Simulation summary

silicon (100)-(2×1) with a single hydrogen on each dimer atom, etch step (*Si)2SiCl2 + HCl(g) → (*Si)SiCl3 + *SiH (HCl breaking the Si-Si back bond; once the site has reacted with 1 HCl), periodic surface cell, 1.18 nm² in area by transition-state theory on RPBE//r2SCAN+rVV10 (remark: r2SCAN+rVV10 missed its lab check on barriers; a higher saddle may lie on the way; a lower path may exist; other bonds change too) -> log10(rate/s⁻¹) per free site, from the gas at 1 Torr and 25 °C -34.1, log10(rate/s⁻¹) per free site, from the gas at 1 Torr and 250 °C -18.1, log10(rate/s⁻¹) per free site, from the gas at 1 Torr and 600 °C -9.5